Simulation summary

monoclinic TaMoReS<sub>6</sub> [Cm, No. 8], atomically thin sheet, number of layers: 1 | BEEF-vdW | cleavage energy 0.2 J/m²
monoclinic Hf<sub>2</sub>SnSe<sub>6</sub> [C2/m, No. 12], atomically thin sheet, number of layers: 1 | r²SCAN+D3(BJ) | cleavage energy 0.3 J/m²
monoclinic HgPtCl<sub>6</sub> [C2/m, No. 12], atomically thin sheet, 2-layer-thick film | r²SCAN+D3(BJ) | cleavage energy 0.3 J/m²
CdI2-type SiS2 [P-3m1], sheet, 3 layers | LDA | cleavage energy 0.2 J/m²